Q: What does r2SCAN+rVV10 give for orthorhombic Zr2TiSnO8 (zirconium titanium tin oxide) in Pmma (remark: doubtful: it includes the strain energy of another functional's geometry)?
A: The mixing energy relative to ZrTiO4 and ZrSnO4 in the Pmma structure is -1.288 meV atom⁻¹.